Computed values

| crystal | symmetry | case | theory | result |
|---|---|---|---|---|
| SnGeSi2O8 | Cmm2 | - | SevenNet-l3i5+D3(BJ) (machine-learned potential) | lowest optical phonon frequency at Γ (imaginary shown as negative) 170.9 cm⁻¹ |
| Zr$_2$CN | R$\bar{3}$m, #166 | - | LDA | DOS within ~0.4 eV of E$_F$ 0.256 states/eV per atom |
| ordered GaSb$_{0.75}$As$_{0.25}$ | Cm, #8 | +2% biaxial strain in (001), no Poisson relaxation | BLYP+D3 | strain energy E$_s$ 7.753 meV per atom; half-trace of the in-plane stress tensor (compression negative) 2.032 GPa |
| molybdenum phosphide | P$\bar{6}$m2, #187 | - | GGA-PBE | DOS within ~0.2 eV of E$_F$ 0.382 states/eV per atom; avg. Fermi velocity v$_F$ 6.317 10⁵ m/s |